First-principles data

When unstrained SiC (27R, R3m) is measured, a = 3.08, c = 68 Å and the density is 3.21 g/cm³.
Task: estimate the DFT-PBEsol result for 27R-SiC in R3m (-2.4% biaxial strain in the (0001) plane).
Answer: lattice constant a 3.006 Å, cell parameter along the c axis 68.40 Å, mass density 3.358 g/cc, average nearest-neighbour interatomic distance 1.853 Å, d_min(C–first shell) 1.852 Å and d_max from C to its first coordination shell 1.887 Å

Q: What does DFT-PBE give for NaBiO2 in P4mm (at 7.5 GPa)?
A: The lattice constant a is 4.068 Å, the cell parameter along the c axis is 3.361 Å, the mass density is 7.881 g/cc, the average nearest-neighbour interatomic distance is 2.236 Å, the d_min(Na–first shell) is 2.283 Å and the d_max from Na to its first coordination shell is 2.283 Å.

Q: What does DFT-PBEsol give for cubic K2AgSbCl6 (at 1 GPa)?
A: The lattice constant a is 10.36 Å, the mass density is 3.106 g/cc, the average nearest-neighbour interatomic distance is 2.798 Å, the d_min(K–first shell) is 3.664 Å, the d_max from K to its first coordination shell is 3.664 Å and the relative change in volume ΔV/V0 is -2.862 %.

Task: estimate the PBE+D3(BJ) result for ordered MoS0.5Se1.5 in P-3m1 (-1.6% biaxial strain in the (0001) plane).
Answer: lattice constant a 3.192 Å, cell parameter along the c axis 25.31 Å, mass density 6.852 g/cc, average nearest-neighbour interatomic distance 2.476 Å, d_min(Mo–first shell) 2.400 Å and d_max from Mo to its first coordination shell 2.520 Å

Q: What does DFT-PBEsol give for CdZn5S3Se3 in Cm (-0.5% biaxial strain in the (001) plane)?
A: The lattice constant a is 14.55 Å, the lattice parameter b is 3.911 Å, the cell parameter along the c axis is 9.454 Å, the mass density is 4.952 g/cc, the average nearest-neighbour interatomic distance is 2.364 Å and the d_min(Zn–first shell) is 2.308 Å.

Task: estimate the rev-vdW-DF2 result for In3Cu5O4 in Cm.
Answer: lattice constant a 5.988 Å, lattice parameter b 6.260 Å, cell parameter along the c axis 10.33 Å, mass density 6.231 g/cc, average nearest-neighbour interatomic distance 1.935 Å and conventional unit cell angle β 90.76 °

Experimentally, NiMnSb (F-43m) has a = 5.92 Å (C1_b half-Heusler) and a density of 7530 kg/m³, or 7.53 g/cm³ (C1_b half-Heusler).
Task: estimate the DFT-PBEsol result for C1b NiMnSb.
Answer: lattice constant a 5.816 Å, mass density 7.948 g/cc and average nearest-neighbour interatomic distance 2.518 Å

Task: estimate the PBE+D3(BJ) result for ordered W0.5Mo0.5Se2 in P-6m2 (+1.2% biaxial strain in the (0001) plane).
Answer: lattice constant a 3.319 Å, cell parameter along the c axis 12.70 Å, mass density 8.166 g/cc, average nearest-neighbour interatomic distance 2.540 Å, d_min(Se–first shell) 2.536 Å and d_max from Se to its first coordination shell 2.543 Å